Within r2SCAN+rVV10, a Ga atom (in ClGa; bonded to Cl, and to 3 Cu of the surface) of reacted GaCl3 (split into ClGa (on Cu) and 2 × Cl (on Cu)) on bare Cu(111) slab (coverage 1.14 per nm²) (remark: other products may be lower) is found to have a Ga–Cl bond length of 2.12 Å, a shortest adsorbate–surface Ga–Cu distance of 2.38 Å, a length of the longest bond from gallium to surface copper of 2.43 Å and a vertical position with respect to the top non-H surface atom prior to adsorption of 1.9 Å.

the gas-phase dissociation InMe2(acac) → InMe2 + acac (acac: acetylacetonato) was studied in PBE0-D3(BJ)//ωB97X-D3(BJ) (remark: not checked against measurements), where its bond dissociation energy D_0 equals 3.98 eV.

Within transition-state theory on r2SCAN+rVV10 (no better than guessing on published processes), the initial uptake of MoF6 with no inhibitor on bare Mo(110) versus amorphous Si3N4 with 4.3 F and 4.3 NH per nm² (precursor at 10 Pa) (remark: this method missed its lab check on sticking probabilities; first steps on ideal surfaces, not a film's selectivity; one patch of a glass that a learned potential made; the limits are for a further step that takes 1 s or no time; the slab has a lower form; this approach missed its lab check on selectivity; uptake on Mo(110) may be too high) is found to have a lower limit of log10 of the uptake rate on Mo(110) over that on fluorinated Si3N4 (250 °C) of 0.0, a lower limit of log10 of the uptake rate on Mo(110) over that on fluorinated Si3N4 (400 °C) of 0.0, a lower limit of log10 of the uptake rate on Mo(110) over that on fluorinated Si3N4 (550 °C) of 0.0, a upper limit of log10 of the uptake rate on Mo(110) over that on fluorinated Si3N4 (250 °C) of 6.2, a upper limit of log10 of the uptake rate on Mo(110) over that on fluorinated Si3N4 (400 °C) of 7.3 and a upper limit of log10 of the uptake rate on Mo(110) over that on fluorinated Si3N4 (550 °C) of 6.7.

gaseous TiCp2⁺ (cation of: bis(cyclopentadienyl)titanium) was studied in ωB97M-V//ωB97X-D3(BJ), where its spin degeneracy of the electronic ground state equals 2.

Within r2SCAN + Landauer transport, the asymmetric 35.4° grain boundary (1 -4 1)/(-11 -4 5) (Σ27) in bcc Nb (remark: this method missed its lab check; may depend on the cell's size; a form of nearly equal energy has another resistance) is found to have a RA product of 0.692 fΩ m², an average reflection probability R for electrons incident from the (1 $\bar{4}$ 1) grain of 57.1 %, an average reflection probability R for electrons incident from the ($\bar{1}$1 $\bar{4}$ 5) grain of 56.6 % and a G/A (Landauer) of 0.8213 ×10¹⁵ S/m².

Ti replacing Al at the 180° (10$\bar{1}$0) DW in wurtzite-phase AlN (the zigzag inversion boundary IDB*, charge +1, one defect per 93 Å² of wall, wall moving held flat) was studied in LDA on r2SCAN+rVV10 geometries (remark: not checked against measurements; uncorrected for its images' field, which can attract the wall), where its energy barrier for the domain wall to step through the defect in the easier direction equals 2.692 eV, its E$_{b}$ (wall step through the defect, harder direction) equals 2.719 eV, its highest overall energy barrier for domain-wall motion past the defect in the easier direction equals 3.048 eV and its E$_{a}$ for domain-wall motion past the defect (overall, hard direction) equals 3.092 eV.

An interstitial Mo atom in 4H-SiC was studied in r2SCAN (remark: this charge state isn't settled), where its Q$_{Bader}$(Mo), q = +3 equals 0.77 e and its Q$_{Bader}$(Mo), q = +2 equals 0.35 e.

Within HSE06-D3(BJ)//r2SCAN+rVV10, the etch step (*Si)Si(OH)3 + HF(g) → *SiH + SiF(OH)3(g) (HF breaking the last Si-Si back bond; once the site has reacted with 2 H2O) on Si(100)-(2×1), with one H on each dimer atom (1.18 nm² cell) (remark: r2SCAN+rVV10 missed its lab check on barriers) is found to have an activation energy E$_{a}$, referenced to the adsorbed state of 1.69 eV, a TS energy relative to separated reactants of 1.25 eV and a reverse activation barrier relative to the adsorbed products of 3.02 eV.

A C atom (bonded to H and 2 C, and to 2 Mo of the surface) of intact adsorbed (benzene)(1,3-cyclohexadiene)ruthenium on Mo(110), with half a layer of O in threefold hollows (2×1) (coverage 0.89 per nm²) was studied in PBEsol ΔSCF on r2SCAN+rVV10 geometries (remark: its lab check passed, but had no case like this; partly dissociated, with a bond stretched by over 18%; at best metastable, as a reacted form is lower), where its C 1s binding energy (referenced to the Fermi level, calibrated to one measured line) equals 284.23 eV.

The reaction MoCl5 → MoCl4* + Cl* at a full inhibitor layer of trimethylamine (bound by NMe3 → C3H8N* + ½ H2; 3.4 per nm²), less one molecule per cell, on W(110) (clean surface) (1.48 nm² cell) was studied in rev-vdW-DF2//r2SCAN+rVV10 (remark: not checked against measurements; other bonds change too), where its energy of the adsorbed products relative to the separated reactants equals -5.27 eV.

the aqueous cleavage of the Si-Ge bond of SiH(OH)2-GeH3 (a cluster model of SiGe) by HF (3 further explicit waters, etchant at 1 mol/L, associative path) was studied in ωB97M-V/C-PCM//B3LYP-D4 (remark: this method missed its lab check; the change with temperature is unreliable; ωB97M-V's barriers for Ge and SiGe are far above those from measured etch rates), where its log10 of the Eyring rate constant per bond (s⁻¹) at 80 °C and 1 M etchant equals 1.5.

Within r2SCAN+rVV10, ZrCl$_{4}$ adsorbed on Cl-terminated Ge(100)-(2×1) with one Cl per dimer atom (coverage 0.78 per nm², intact) (remark: not checked against measurements) is found to have an adsorption energy, defined as E(adsorbate/surface) − E(surface) − E(free adsorbate) of -0.45 eV.